Simulation summary

At the DFT-PBEsol level, the band of the O-H stretch of weakly hydrogen-bonded OH bonded to Si (the 3rd highest in wavenumber of 3 such; one mode per cell) at the reacting site after the step O-H* + HfCp2Cl2 → O-Hf(C5H5)2Cl* + HCl on (101) surface of α-cristobalite SiO<sub>2</sub> with 4.9 Q³ silanols/nm² (computational cell 1.6 nm² in area) (remark: such values missed their lab check in r2SCAN+rVV10; the product may have lower forms) shows a harmonic frequency of 3501 1/cm.

At the PBEsol ΔSCF on r2SCAN+rVV10 geometries level, a surface Hf atom (bonded to 5 O and N, and to Cl of the adsorbate; 1.3 Å below the adsorbate-free surface's top heavy atom) beside intact adsorbed Cl2 on aminated m-HfO<sub>2</sub>(001) with 3.8 bridging NH<sub>2</sub>/nm² and 3.8 bridging OH/nm² (adsorbed at a surface density of 0.95 × 10¹⁴ per cm²) (remark: its lab check passed, but had no case like this; the surface is metastable, as it has a lower form; its calibration, in a metal, may not carry over; at best metastable, as a reacted form is lower; a bond of the surface opens; less sure for a transition metal in a compound) shows a BE(Hf 4f7/2) relative to E<sub>vac</sub> of the surface prior to adsorption (single-line experimental calibration) of 20.29 eV.